With rVV10, we obtain for CTe₂ (Pbcn) a theoretical band gap Eg of 0.56 eV.